Calculations on Hf(NO3)4 adsorbed on a full inhibitor layer of (dimethylamino)trimethylsilane (bound by SiMe3(NMe2) + H* → SiC3H9* + C2H7N; 2.8 per nm²), less one molecule per cell, on amorphous SiO2 with 4.1 OH per nm² (1.45 nm² cell, gas at 10 Pa) with transition-state theory on HSE06-D3(BJ)//r²SCAN+rVV10 (remark: not checked against measurements; one patch of a glass that a learned potential made; the slab has a lower form; with estimated vibrations) yield a log10 of the equilibrium fractional coverage by the intact molecule, ignoring reactions (250 °C) of -8.4.